Simulation summary

Crystal	Space group	System	Theory	Defect formation energy at the valence band maximum (q = +1) [eV]	Defect formation energy at the valence band maximum (q = 0) [eV]	Defect formation energy at the valence band maximum (q = -1) [eV]
CdZn4Te4Se	Imm2	substitutional F impurity at the Se site (F_Se), in the growth that favours it most	r2SCAN+rVV10 with HSE06 band edges	0.41	1.79	2.67